Calculated properties

When an O atom (bonded to 4 In at 2.12 to 2.33 Å) in amorphous indium gallium oxide with an atomic In:Ga ratio of 1:1 (no defects, quench #6) is calculated with r²SCAN (remark: such values missed their lab check; a learned potential made the glass), the ¹⁷O QCC (C_Q) is 0.61 MHz and the asymmetry η$_Q$ of the quadrupole coupling tensor is 0.52.
We ran r²SCAN on an O atom (bonded to 2 In and 1 Zn; to 2 In and 2 Zn without the defect; 3.21 Å from the defect) at an O vacancy holding two H (charge +2; as one H on metal and a hydroxyl; the missing O was bonded to 2 In and 1 Zn; nearest metals Zn at 1.8 Å, In at 2.2 Å, In at 2.5 Å, In at 3.4 Å and In at 3.4 Å) in amorphous indium zinc oxide with an atomic In:Zn ratio of 5:1 (remark: such values missed their lab check; a learned potential made the glass) and found that its ¹⁷O QCC (C_Q) is -2.97 MHz and its asymmetry η$_Q$ of the quadrupole coupling tensor is 0.71.
When an O atom (bonded to 1 In, 1 Ga and 2 Zn; 2.81 Å from the defect) at an O vacancy holding one H (charge +1; as H on metal; the missing O was bonded to 1 Ga and 2 Zn; nearest metals Ga at 1.8 Å, Zn at 2.1 Å, Zn at 2.8 Å, Zn at 3.2 Å and Zn at 3.3 Å) in a-In–Ga–Zn–O with cation ratio In:Ga:Zn = 1:1:4 is calculated with LAK on r2SCAN geometries (remark: such values missed their lab check; a learned potential made the glass), the ¹⁷O QCC (C_Q) is 2.98 MHz.
When an O atom (bonded to 2 In and 1 Ga; 2.74 Å from the defect) at an O vacancy (charge +2; the missing O was bonded to 3 In and 1 Ga; nearest metals In at 2.3 Å, In at 2.3 Å, Ga at 2.5 Å, In at 2.9 Å and Ga at 3.6 Å) in amorphous indium gallium oxide with an atomic In:Ga ratio of 1:2 is calculated with LAK on r2SCAN geometries (remark: such values missed their lab check; a learned potential made the glass; includes a lasting rearrangement of the glass), the ¹⁷O QCC (C_Q) is 5.30 MHz.
We ran HSE06 on r2SCAN geometries on an O atom (bonded to 1 In and 3 Zn; 2.74 Å from the defect) at interstitial H (charge -1; as a hydroxyl; nearest metals Zn at 2.3 Å, Zn at 2.3 Å, Zn at 2.5 Å, Zn at 2.5 Å and In at 2.6 Å) in amorphous indium zinc oxide with an atomic In:Zn ratio of 1:5 (remark: such values missed their lab check; a learned potential made the glass; it may ionize in a larger cell; metals trap two of the electrons, and in HSE06 such forms are almost never as stable as charge +1; the sign means little, as η is near 1) and found that its ¹⁷O QCC (C_Q) is -3.20 MHz.
When an O atom (bonded to 3 In and 1 Ga; 3.63 Å from the defect) at an O vacancy (charge 0; the missing O was bonded to 2 In and 2 Ga; nearest metals Ga at 1.5 Å, Ga at 1.7 Å, In at 2.5 Å, In at 2.7 Å and In at 3.6 Å) in amorphous In-Ga oxide (In:Ga = 3:1) is calculated with r²SCAN (remark: such values missed their lab check; a learned potential made the glass), the ¹⁷O QCC (C_Q) is -1.58 MHz and the asymmetry η$_Q$ of the quadrupole coupling tensor is 0.61.
We ran r²SCAN on an O atom (bonded to 3 Ga and 1 Zn; to 2 Ga and 1 Zn without the defect; 2.57 Å from the defect) at an O vacancy with one H 2.4 Å away (charge -1; as H on metal; the missing O was bonded to 2 Ga and 1 Zn; the metals nearest to the vacant site are Ga at 1.5 Å, Zn at 1.7 Å, Ga at 2.1 Å, Ga at 2.6 Å and Ga at 2.9 Å) in amorphous gallium zinc oxide with an atomic Ga:Zn ratio of 5:1 (remark: such values missed their lab check; a learned potential made the glass; metals trap two of the electrons) and found that its ¹⁷O QCC (C_Q) is 2.00 MHz and its asymmetry η$_Q$ of the quadrupole coupling tensor is 0.65.
We ran LAK on r2SCAN geometries on an O atom (bonded to 1 In and 3 Ga; 3.84 Å from the defect) at an O vacancy (charge +2; the missing O was bonded to 3 Ga; nearest metals Ga at 2.1 Å, Ga at 2.5 Å, Ga at 2.8 Å, Ga at 3.1 Å and Ga at 3.2 Å) in amorphous indium gallium oxide with an atomic In:Ga ratio of 1:5 (remark: such values missed their lab check; a learned potential made the glass) and found that its ¹⁷O QCC (C_Q) is 1.54 MHz.
We ran HSE06 on r2SCAN geometries on an O atom (bonded to 3 In and 1 Zn; 3.17 Å from the defect) at an O vacancy (charge 0; the missing O was bonded to 3 In and 1 Zn; nearest metals In at 1.7 Å, In at 2.2 Å, Zn at 2.3 Å, In at 2.7 Å and Zn at 3.4 Å) in amorphous indium zinc oxide with an atomic In:Zn ratio of 2:1 (remark: such values missed their lab check; a learned potential made the glass; it may ionize in a larger cell) and found that its ¹⁷O QCC (C_Q) is -3.76 MHz.
We ran r²SCAN on an O atom (bonded to 1 In and 3 Zn; 3.49 Å from the defect) at interstitial H (charge -1; as H on metal; nearest metals Zn at 1.7 Å, Zn at 1.7 Å, Zn at 2.6 Å, Zn at 2.7 Å and Zn at 2.9 Å) in amorphous In-Zn oxide (In:Zn = 1:2) (remark: such values missed their lab check; a learned potential made the glass; usually not the lowest form at this charge; includes a lasting rearrangement of the glass; the sign means little, as η is near 1) and found that its ¹⁷O QCC (C_Q) is -2.87 MHz and its asymmetry η$_Q$ of the quadrupole coupling tensor is 0.93.
When an O atom (neighbours Ga at 1.83 Å (which has 5 O), Ga at 1.93 Å (6 O), Zn at 2.10 Å (4 O), Ga at 2.12 Å (5 O); 3.88 Å from the defect) at an O vacancy (charge +2; the missing O was bonded to 1 In, 1 Ga and 1 Zn; nearest metals Zn at 2.2 Å, In at 2.4 Å, Ga at 2.7 Å, Ga at 3.2 Å and Ga at 3.8 Å) in a-In–Ga–Zn–O with cation ratio In:Ga:Zn = 1:4:1 is calculated with r²SCAN (remark: such values missed their lab check; a learned potential made the glass; the sign means little, as η is near 1), the ¹⁷O QCC (C_Q) is -3.37 MHz and the asymmetry η$_Q$ of the quadrupole coupling tensor is 0.90.
We ran r²SCAN on an O atom (bonded to 2 Ga and 2 Zn; 3.34 Å from the defect) at an O vacancy (charge 0; the missing O was bonded to 2 Ga and 1 Zn; nearest metals Zn at 1.5 Å, Ga at 1.6 Å, Ga at 2.5 Å, Zn at 3.0 Å and Ga at 3.3 Å) in amorphous gallium zinc oxide with an atomic Ga:Zn ratio of 1:1 (remark: such values missed their lab check; a learned potential made the glass; the sign means little, as η is near 1) and found that its ¹⁷O QCC (C_Q) is 2.59 MHz and its asymmetry η$_Q$ of the quadrupole coupling tensor is 0.91.